compound  symmetry  system  theory  remark  result  measured
MoNbTa  P3m1, No. 156  -  DFT-r2SCAN  -  electronic density of states near the Fermi level (within about 0.2 eV) 0.895 states/eV per atom; polycrystalline shear modulus in the Voigt-Reuss-Hill approximation 59.01 GPa; VRH Young's modulus 161.8 GPa; single-crystal elastic constant C11 290.1 GPa; single-crystal elastic constant C12 174.9 GPa; single-crystal elastic constant C13 180.7 GPa  -
AlBN2  Cm, No. 8  under biaxial strain of -0.5% in the (001) plane  DFT (LDA)  -  strain energy 0.746 meV/atom; mean in-plane stress (negative in compression) -2.756 GPa  -
Cu2BaSe2  I4/mmm, No. 139  under biaxial strain of -0.5% in the (001) plane  DFT-PBEsol  -  lowest zone-center optical phonon frequency (negative if imaginary) 55.38 1/cm  -
rhombohedral germanium(II) telluride  -  -  DFT-PBE  without LO-TO splitting  ω_max(Γ) 135 1/cm  highest zone-centre phonon 123 cm⁻¹ (rhombohedral, A1 mode, Raman)